At the LAK on r²SCAN geometries level, an O atom (neighbours Zn at 1.96 Å (which has 4 O), In at 2.10 Å (4 O), In at 2.28 Å (5 O), In at 2.33 Å (5 O); 2.72 Å from the defect) at an O vacancy (charge +1; the missing O was bonded to 4 In; nearest metals In at 2.2 Å, In at 2.3 Å, In at 2.5 Å, In at 2.5 Å and Ga at 3.5 Å) in amorphous InGaZnO4 of low density (5.53 g/cm³) (remark: not checked against measurements; a learned potential made the glass; this form is never the stable one in HSE06) shows an isotropic ¹⁷O hyperfine coupling of -58.4 MHz, a principal ¹⁷O hyperfine value (smallest in size) of -48.8 MHz, a principal ¹⁷O hyperfine value (middle in size) of -49.1 MHz and a principal ¹⁷O hyperfine value (largest in size) of -77.2 MHz.